DFT results

PBE0-D3(BJ)//ωB97X-D3(BJ) predicts that gaseous InH3(SMe2) (name: (dimethyl sulfide)trihydridoindium) (remark: not checked against measurements; DFT may falsely share the charge between the ion's pieces) has an adiabatic ionization potential (cation consists of loosely bound fragments) of 7.98 eV.
DFT (LDA) predicts that monoclinic (P21/c) Hf0.5Zr0.5O2 with Sb on 12.5% of the cation sites and compensating vacancies on 3.12% of the O sites (stress-free, one quasi-random Hf14Zr14Sb4O62 cell) (remark: not checked against measurements) has a total energy relative to the ferroelectric orthorhombic phase (Pca21) of -19.7 meV per formula unit.